{"formula": "hexagonal CaHSBr (112̄0)", "sg": "P6₃mc", "case": "6.5 Å film", "xc": "LDA", "computed VBM–CBM gap [eV]": 3.58}
{"formula": "Ca2PtP", "sg": "Amm2", "case": "(010) surface, 8.6 Å film", "xc": "LDA", "mean density of states in a window of roughly ±0.2 eV centred on E_F [states/eV per atom]": 0.469}
{"formula": "tetragonal GeC (germanium carbide)", "sg": "P4₂/mnm", "xc": "r2SCAN", "remark": "doubtful", "bulk modulus K [GPa]": 174}
{"formula": "KInCl3", "sg": "R-3", "xc": "PBEsol", "shear modulus (VRH average) [GPa]": 5.86, "modulus of elasticity (Hill average) [GPa]": 15.92, "elastic tensor component C11 [GPa]": 32.09, "elastic tensor component C12 [GPa]": 18.41}
{"formula": "ZrIrNiAl", "sg": "F-43m", "case": "(110) surface, 6.6 Å film", "xc": "r2SCAN", "specific surface energy [J/m2]": 1.74}
{"formula": "rhombohedral LaScBi₂O₆", "sg": "R3", "case": "Cd on the Bi site (site 2 of 2), 1 in 6", "xc": "PBEsol", "net spin magnetization integrated over the cell [Bohr magnetons]": 1, "largest single-site spin moment (m_max) [Bohr magnetons]": 0.176}
{"formula": "cubic In₂Si₂O₇ (indium pyrosilicate)", "sg": "Fd3̄m", "case": "Pt on the In site, 1 in 8", "xc": "HSE06", "lattice parameter a [Å]": 9.414, "average nearest-neighbor distance at the 2-coordinate dopant site [Å]": 1.973, "volume change per atom [%]": 0.022}
{"formula": "hexagonal Pt₂Si₃", "sg": "P6₃/mmc", "case": "Au on the Pt site, 1 in 16", "xc": "mBEEF", "remark": "doubtful: it includes the strain energy of another functional's geometry", "substitutional energy [eV]": 1.81}